* (110) MgF2, reaction Mg* + 2 F* + NH3(g) → Mg vacancy + MgF2(NH3)(g) at a top Mg atom (originally bonded to 5 F), lateral cell area of 1.58 nm²: RPBE//r2SCAN+rVV10 (remark: not checked against measurements) energy change of the overall reaction per etched atom 3.33 eV
* OH adlayer on the Ni(111) surface, simulation cell of 0.85 nm² in the surface plane: r2SCAN+rVV10//rev-vdW-DF2 (remark: not checked against measurements; at best metastable in rev-vdW-DF2; its magnetic state may differ from rev-vdW-DF2's) mean energy of formation per adsorbate from H2O(g) and H2(g) at 14.2 per nm² -0.20 eV, mean energy of formation per adsorbate from H2O(g) and H2(g) at 15.3 per nm² -0.11 eV
* 4H-SiC, Cr_Si, 4H polytype, charge -2, spin 2, on the quasi-cubic site of Si, about C3v symmetry, nucleus: Si with 4 C at 1.83 to 1.91 Å, 3.07 Å from the atom with the most spin, mean of 3 alike: PBEsol on HSE06 geometries (remark: the isotropic part lacks core polarization) ²⁹Si isotropic hyperfine coupling constant -7.06 MHz, anisotropic HF interaction constant b for ²⁹Si (defined by A∥ = a + 2b) -0.61 MHz
* water attack on the SiN_x model cluster Si(NH2)3-NHSi(OH)3 in the aqueous phase with rupture of the Si–N bond, alternative associative route rather than the lowest found, in neat water with 3 additional explicit waters: r2SCAN-D4/SMD//B3LYP-D4 (remark: this method missed its lab check; ωB97M-V's Si-N barriers are far below those from measured etch rates) largest free energy barrier at 25 °C measured from the reactants or any preceding minimum 49.2 kJ/mol
* otherwise H-passivated (110) surface of Si, band of the umbrella of SiH3 bonded to Si (one mode per cell) at the reacting site before the step Si2H5* → SiH* + SiH4(g) (at two bonded surface atoms (Si-Si2H5 and Si-H)), lateral cell size 1.3 nm²: r2SCAN+rVV10 harmonic normal-mode frequency 868 1/cm, harmonic wavenumber with deuterium substituted for hydrogen 641 1/cm
* gas-phase reaction Se(NiPr2)2 → SeH(NiPr2) + iPrN=CMe2: r2SCAN-D4//PBE0-D3(BJ) (remark: not checked against measurements) ΔH_298K for the reaction 18.4 kJ/mol
* a shorted capacitor of tetragonal (P4mm) PbTiO3 (001) between Pt(001) electrodes, 21 cation planes thick, ending in PbO, fcc Pt strained to fit the film, abrupt single-domain model: RPBE on r2SCAN+rVV10 geometries (remark: the same calculation in HSE06 missed its lab check) φBn at the interface where P points from the electrode into the film 1.09 eV, n-type Schottky barrier with polarisation pointing towards the interface 0.76 eV, Φp (P pointing away from the interface) 0.68 eV, φBp at the interface where P points from the film into the electrode 1.01 eV
* alpha-Al2O3 (#167), Li_i, lowest-energy structure on the migration pathway: HSE06 (remark: a rival form or path lies close; not checked against measurements) P_min (q = +1, EF at VBM), lowest principal value of the elastic dipole tensor Pij (P > 0 for expansion) -0.8 eV, middle principal elastic dipole moment at charge +1, Fermi level at VBM (sign convention: positive expands the crystal) -0.8 eV, largest principal elastic dipole component, q = +1, Fermi level referenced to and set at the VBM (positive sign for lattice dilation) 19.6 eV
* reaction SiCl2N(C(CH3)(NCH3))(CH3)* → SiClN(C(CH3)(NCH3))(CH3)* + Cl* on Sc/Si-terminated ScSi(010) (axes c < a < b): harmonic transition-state theory on optB88-vdW//rev-vdW-DF2 (remark: the same calculation in rev-vdW-DF2 missed its lab check on barriers) log10(kf/s⁻¹) at 200 °C 10.9, log10(kf/s⁻¹) at 300 °C 11.1, log10(kf/s⁻¹) at 400 °C 11.3
* bare TiN(100) compared with a-Si3N4 terminated by 4.3 NH2 and 4.3 NH groups per nm², initial uptake of (1-ethyl-1,4-cyclohexadiene)(ethylbenzene)ruthenium after the inhibitor acetylacetone (enol) (100 Pa; a layer with a one-molecule gap in each cell wherever it stays), 10 Pa precursor partial pressure: transition-state theory on r2SCAN+rVV10 (no better than guessing on published processes) (remark: this method missed its lab check on sticking probabilities; first steps on ideal surfaces, not a film's selectivity; one patch of a glass that a learned potential made; the limits are for a further step that takes 1 s or no time; the slab has a lower form; this approach missed its lab check on selectivity; uptake on Si3N4 is rough; uptake on TiN(100) is rough) lower limit of lg(r_TiN(100)/r_Si3N4) at 150 °C -9.2, upper estimate of the log10 relative uptake rate, TiN (100) versus Si3N4, at 150 °C -6.9
* a-Si3N4 with 4.3 NH2/nm² and 4.3 NH/nm², tetraisopropoxohafnium adsorbed, 10 Pa gas pressure, 2.33 nm² cell: transition-state theory on r2SCAN+rVV10 (remark: not checked against measurements; one patch of a glass that a learned potential made; the slab has a lower form) log10 of the equilibrium fractional coverage by the intact molecule at 250 °C, ignoring reactions -0.5
* Co(Me-amd)2 adsorbed on Co/Si-terminated CoSi(100) precovered with 6.4 Cl per nm², 1.56 nm² cell, Me-amd: N,N'-dimethylacetamidinate: r2SCAN+rVV10//rev-vdW-DF2 (remark: the same calculation in rev-vdW-DF2 missed its lab check on clean surfaces; the energy of spin polarization is rev-vdW-DF2's; the slab's lower magnetic state isn't used; may be bound too weakly, as this method favours another spin; it binds differently on the clean surface) change in adsorption energy relative to the clean surface (positive = weaker binding) 2.35 eV